- Au$_2$Ca$_2$STeF$_2$ [P4mm, tetragonal]: r2SCAN+rVV10 volume 18.6 Å³ per atom
- Fe2Ni [Immm], -1% biaxial strain in the (010) plane: r²SCAN (remark: doubtful: it relaxed to a cell whose proportions differ from the given one's by over 8%) magnetic moment 2.15 μB per atom
- C12H16Cl4N2O6Pt [P-1], at 4 GPa: LDA hole mass (harmonic mean over directions) 1.627 m_e
- PbHfMg$_2$ [P4/mmm, tetragonal]: MACE-MPA-0 (machine-learned potential) (remark: without LO-TO splitting) highest zone-center phonon 243 cm⁻¹